Calculated properties

We ran DFT (r2SCAN) on tetragonal SnZn2SiN4 [I-4, #82] and found that its directionally averaged hole effective mass (harmonic mean) is 1.157 m₀.
When trigonal Y2H2ClI3 [P3m1, #156] is calculated with HSE06+D3, the lowest optical phonon frequency at Γ (imaginary shown as negative) is 11.53 1/cm.
When rhombohedral Hg3CdSb4As4 [R3m, #160] is calculated with PET-OMat-S (machine-learned potential) (remark: doubtful: it relaxed to a cell whose proportions differ from the given one's by over 8%), the elastic-constant Debye temperature T_D is 121.2 K.
When NiCuSn [I4/mmm] is calculated with DFT (LDA), the volume is 14 Å^3/atom.
We ran DFT (r2SCAN) on rhombohedral Bi2AuGa [R3m, #160] (pressure: 1.5 GPa) and found that its volume is 31 Å^3/atom.
When HfWRuC [P-6m2] (on the lattice of TiWRuC) is calculated with DFT (r2SCAN), the DOS within ~0.2 eV of E_F is 0.399 states/eV per atom.
We ran PET-OMAD-S (machine-learned potential) on monoclinic Sn2CdBaTe4 [P2/m, #10] and found that its lowest optical phonon frequency at Γ (imaginary shown as negative) is -30.49 1/cm.
When tetragonal PdNiLaAs2 [I-4m2, #119] (ε_biax = +1.5% in the (110) plane) is calculated with rev-vdW-DF2 (remark: without LO-TO splitting), the highest optical phonon frequency at Γ is 225 1/cm.